First-principles data

When an N atom (in C11H24HfN3; bonded to 2 C and Hf; one of 2 alike) of reacted HfCp(NMe2)3 (split into C9H17HfN2 (on O) and C2H7N (with H from the slab, with no bond to the surface)) on amorphous HfO2 surface at a coverage of 6.7 OH per nm² (θ = 0.84 nm⁻²) is calculated with r²SCAN ΔSCF on r²SCAN+rVV10 geometries (remark: not checked against measurements; one small patch, and a learned potential made the glass; other products may be lower), the nitrogen 1s core-electron binding-energy shift relative to N bonded to 2 C and Hf in gaseous HfCp(NMe2)3, averaged over 3 such atoms is -1.53 eV, the ΔBE_initial(N 1s) vs. N bonded to 2 C and Hf in gas-phase HfCp(NMe2)3, 3-atom mean is -0.74 eV and the core-hole screening contribution to the nitrogen 1s shift relative to N bonded to 2 C and Hf in gaseous HfCp(NMe2)3, mean of 3 such atoms is -0.79 eV.
When the band of the rock of CH3 bonded to Si (the highest in wavenumber of 3 such; 3 modes per cell) at the reacting site before the step O-SiMe3* + SiH(NMe2)3 → O-SiH(NMe2)2* + SiMe3(NMe2) (earlier: SiMe3(NMe2) binds at O-H and loses NMe2 as HNMe2) on α-cristobalite SiO2(101) with 4.9 single silanols per nm² (1.6 nm² cell) is calculated with r²SCAN+rVV10 (remark: such values missed their lab check in r2SCAN+rVV10), the ω_harm (lowest mode of the band) is 852 cm⁻¹, the ω_harm (highest mode of the band) is 875 cm⁻¹, the harmonic infrared absorption frequency for surface-normal polarisation is 873 cm⁻¹ and the harmonic wavenumber for an electric field parallel to the surface is 857 cm⁻¹.
When NH3* dissociation to NH2* + H* on Cl/Ru(0001) with 6.9 Cl atoms/nm² (A = 1.02 nm²) is calculated with RPBE//rev-vdW-DF2, the activation energy (Ea) relative to the adsorbed reactant state is 1.96 eV, the activation energy of the reverse reaction from the separately adsorbed products is 1.02 eV, the transition-state level on the energy profile, with the gas-phase reactant as zero is 1.43 eV and the change in transition-state energy from the clean surface, with both energies relative to the gas is 0.71 eV.
When an O atom (neighbours Ga at 1.82 Å (which has 4 O), Ga at 1.83 Å (4 O), Zn at 2.02 Å (4 O); 2.28 Å from the defect) at an O vacancy (charge +2; the missing O was bonded to 3 Ga; nearest metals Ga at 2.3 Å, Ga at 2.4 Å, Ga at 2.7 Å, Zn at 2.9 Å and Ga at 3.1 Å) in amorphous ternary oxide containing gallium and zinc in a mole ratio of 2 to 1 (broadened by 1 eV, energy scale aligned to the experimental peak of ZnO) is calculated with LAK with a full core hole on r²SCAN geometries (remark: not checked against measurements; a learned potential made the glass; includes a lasting rearrangement of the glass), the peak absorption cross section at the oxygen K edge (1st peak out of 2) is 1.20 Mb and the absolute height of the 2nd of 2 peaks in the oxygen K-edge absorption spectrum is 0.41 Mb.
We ran B2GP-PLYP-D3(BJ)//ωB97X-D3(BJ) on the gas-phase dissociative ionization e⁻ + Hf(NMe2)3(OMe) → Hf(NMe2)2(OMe) + NMe2⁺ (rearranged) + 2 e⁻ (remark: not checked against measurements) and found that its thermochemical reaction threshold ΔE(0 K) is 9.88 eV.
We ran r2SCAN meta-GGA on N on Si's site at the perfect 60° dislocation in Si [Fd-3m] (Burgers vector 1/2⟨110⟩, line along ⟨110⟩, glide plane (111), core structure: glide set, with a 5/7 ring and its core atoms paired along the line, one defect per 15.4 Å of line) (remark: this method missed its lab check) and found that its defect–dislocation binding energy for q = +1, positive for attraction is 2.02 eV.
When the Sn_C–V_C center in diamond (carbon) (charge +1, spin 1/2, about C2h symmetry, nucleus: C with 4 C at 1.54 to 1.56 Å, 4.49 Å from the atom with the most spin, mean of 4 alike) is calculated with HSE06 hybrid DFT, the ¹³C hyperfine tensor eigenvalue with the smallest absolute value is 2.88 MHz, the principal ¹³C hyperfine coupling constant of intermediate magnitude is 2.95 MHz, the principal ¹³C hyperfine coupling constant of largest magnitude is 4.98 MHz and the core spin-polarisation contribution to the ¹³C Fermi contact term is -0.57 MHz.
We ran HSE06 hybrid DFT on the point defect N_O in C-type lanthanum oxide (remark: not checked against measurements) and found that its photoluminescence linewidth at room temperature for recombination of a conduction-band electron with the defect in charge state 0 is 0.59 eV.
We ran rev-vdW-DF2 on SiH3Cl adsorbed on (111)-oriented, Ni/Si-terminated NiSi after predeposition of 7.8 Ni atoms per nm² (A = 1.16 nm²) (remark: an adsorbed state may be short-lived; it may split as it lands) and found that its Bader charge on the adsorbate (net) is -0.15 e, its change in surface work function after adsorption is -0.03 eV and its largest harmonic frequency of the adsorbed species is 2147 cm⁻¹.
We ran optB88-vdW//rev-vdW-DF2 on cyclo[CH(SiI2)CHCHCHCH](ads) → cyclo[CH(SiI)CHCHCHCH](ads) + I(ads) on Mo/Si-terminated MoSi2(110) (tetragonal phase) (remark: not checked against measurements) and found that its reaction energy at infinite separation of the adsorbed species is -0.21 eV.
We ran r²SCAN+rVV10 on the reaction Si-Si + NH3 → Si-NH2 + H-Si of one molecule with one Si-Si bond in silicon-rich amorphous SiN:H containing 13 at.% hydrogen (modeled as Si52N56H16) (at one 2.43 Å bond picked for a low transition state, with the attacked Si bonded to 3 N and 1 Si, and the leaving Si to 1 H, 2 N and 1 Si at angles of 106°, 110° and 117° to the bond, before the molecule comes) (remark: the glass is a bond-switching model) and found that its Bader effective charge of the Si being attacked is 2.22 e and its QTAIM charge of the leaving Si atom is 2.26 e.
We ran r²SCAN with HSE06 band edges on interstitial W in MgAl2O4 spinel [Fd-3m] (remark: a lower state may be missing; the guest may have taken a host atom's site; spin-orbit coupling matters here, and is left out; less sure for a partly filled d or f shell; an unsure finite-size correction; the host's gap may be too narrow) and found that its (6+/5+) charge transition level above the VBM is 0.92 eV, its (6+/5+) charge transition level below the CBM is 6.26 eV, its (5+/4+) charge transition level above the VBM is 1.90 eV and its (5+/4+) charge transition level below the CBM is 5.28 eV.